C_i (q = 0) in Ti5Ru6Al (space group Immm) (calculated in a cell of 24 atoms) was studied in r2SCAN, where its density of states N(E) averaged over approximately E_F ± 0.4 eV equals 0.341 states/eV per atom. A neutral Y vacancy (site 1 of 4) in Y4ScSe7 (space group Cm) (36-atom cell, from the pure elements) was studied in HSE06 (remark: doubtful: it includes the strain energy of another functional's geometry), where its E_form equals 3.21 eV. A neutral Se vacancy (site 3 of 6) in Ga8TeSe6S (space group P3m1) (48-atom cell) was studied in GW (G0W0@r2SCAN), where its computed largest energy gap near the Fermi level equals 0.910 eV and its computed gap between the highest occupied and lowest unoccupied levels equals 0.910 eV. Within PBEsol, the (100) surface of Pd6Au2Ag (space group C2/m) (8.4 Å film) is found to have a surface energy σ of 1.84 J/m2. Within WC, a (001) surface slab of Au5Ag6Ga (film thickness ca. 12 Å, Miller indices {110} in the underlying tetragonal lattice, Li substitution at the outermost Ag positions) is found to have a WF of 3.61 eV. A 2D sheet of scandium monochloride (space group R-3m) (2-layer) was studied in rVV10, where its cleavage energy E_cl equals 0.31 J/m2. inverse spinel CuGa2O4 (space group Imma) was studied in r2SCAN, where its lattice parameter a equals 5.673 Å, its unit-cell parameter b equals 5.787 Å and its unit-cell parameter c equals 8.708 Å. Within vdW-DF, a 2D sheet of Co2NiTe6 (space group P-31m) (2-layer) is found to have a WF of 4.74 eV. Within HSE06, the (001) surface of Rh8Co (space group I4/mmm) (3.7 Å film) (remark: not the ground state) is found to have a magnetization M of 1.58 μ_B/atom. CaH4O2BrCl (space group Cm) was studied in PBEsol, where its crystallographic density D_x equals 2.030 g/cc, its ⟨d_NN⟩ equals 1.407 Å, its lattice parameter a equals 9.173 Å, its unit-cell parameter b equals 8.911 Å, its unit-cell parameter c equals 4.138 Å and its lattice angle β of the conventional cell equals 112.2 deg. Within r2SCAN, Al substituting for Ga (5-fold site) in TbGa6 (space group P4/nbm) (1 in 24) (remark: doubtful: the cells may be in different spin or electronic states, so their differences needn't come from the stated change) is found to have a density of states N(E) averaged over approximately E_F ± 0.4 eV of 0.457 states/eV per atom, a degree of spin polarisation around E_F of -62.17 %, a net spin magnetic moment per cell of 23.86 Bohr magnetons and a maximum site-projected spin moment of 5.837 Bohr magnetons. A (100) surface slab of HfCuSi2 (thickness ≈ 7 Å) was studied in r2SCAN, where its WF equals 4.43 eV. Within PBEsol, a CrIr3(311) slab (space group Pm-3m) (3.4-Å-thick slab) is found to have a surface energy σ of 3.41 J/m2. Within HSE06, Sc_Ti in C11b Ti2Pd (1 out of 18) is found to have a substitution energy of 0.16 eV. Within r2SCAN+SOC, HgZn7S7Te (space group Pm) (remark: doubtful: it includes the strain energy of another functional's geometry) is found to have a formation energy from the elements of -0.81 eV atom⁻¹. Within PBEsol, Ir_Ni (site 1 of 2) in Ni4ZnO8 (space group R-3m) (1 out of 8) (remark: not the ground state; doubtful: the cells may differ in a second way, such as a distortion that only some of them made, so their differences needn't come from the stated change) is found to have a density of states N(E) averaged over approximately E_F ± 0.4 eV of 0.473 states/eV per atom and a degree of spin polarisation around E_F of 16.98 %. Within HSE06, an InBP2(11-20) slab (space group P3m1) (9.0-Å-thick slab) is found to have an E_vac − E_CBM of 3.92 eV. Mn_Cr (site 1 of 2) in chrome carbide (space group Cmcm) (1 out of 18) was studied in r2SCAN, where its density of states N(E) averaged over approximately E_F ± 0.4 eV equals 0.751 states/eV per atom. Within optPBE-vdW, a Ba2GeNAs(010) slab (space group P2_1/m) (4.2-Å-thick slab) is found to have an E_vac − E_CBM of 2.60 eV. Within HSE06, an Y substitutional on Ra in Al2 Ra1 Te4 (space group I422) (1 in 4) is found to have a computed largest energy gap near the Fermi level of 1.718 eV and a computed gap between the highest occupied and lowest unoccupied levels of 0.000 eV. Within r2SCAN, In substituting for Pb in CsNaPbF6 (space group P312) (16.7% In) is found to have a lattice parameter a of 5.928 Å, a unit-cell parameter c of 6.277 Å, a mean distance between the dopant and its 6 nearest neighbours of 2.063 Å and a ΔV/V (per-atom volumes) of -0.581 %. Vac_Ag (q = 0) in AgSn4 (space group C2/m) (calculated in a cell of 30 atoms) was studied in r2SCAN, where its density of states N(E) averaged over approximately E_F ± 0.4 eV equals 0.425 states/eV per atom. a RbNbCl6(11-20) slab (space group R-3m) (9.6-Å-thick slab) was studied in r2SCAN, where its E_vac − E_CBM equals 5.21 eV. Within r2SCAN+D3(BJ), Pd3Te2Se2 (space group Cm) is found to have a cell volume per atom of 21.1 Å^3/atom. Within PET-OMat-S (machine-learned potential), Gd_Y in YSnSe2O (space group Cmme) (1 out of 6) (remark: doubtful: it includes the strain energy of another functional's geometry) is found to have a substitution energy of 0.10 eV. Sn3Si2C (space group Cm) was studied in PBEsol, where its density of states N(E) averaged over approximately E_F ± 0.4 eV equals 0.398 states/eV per atom. Within PBEsol, Zr_Mo (q = 0) in C15 ZrMo2 (calculated in a cell of 24 atoms) is found to have a density of states N(E) averaged over approximately E_F ± 0.4 eV of 0.692 states/eV per atom. a MgCdS2(010) slab (space group Pna2_1) (8.1-Å-thick slab) was studied in TPSS, where its IP equals 6.38 eV. Ca5Zn2Sb (space group Fmmm) was studied in r2SCAN, where its density of states N(E) averaged over approximately E_F ± 0.4 eV equals 0.824 states/eV per atom. Within HSE06, Zr substituting for Pd in B2 PdCu (space group Pm-3m) (1 in 16) is found to have a substitution energy of -1.53 eV. Within OFR2, Vac_Mo (q = 0) (3-fold site) in Zr2Mo2C3 (space group R3m) (calculated in a cell of 28 atoms) is found to have a density of states N(E) averaged over approximately E_F ± 0.4 eV of 0.504 states/eV per atom. Within r2SCAN+rVV10, a CoPTe(010) slab (space group P2_1/c) (5.8-Å-thick slab) is found to have an E_vac − E_CBM of 4.81 eV.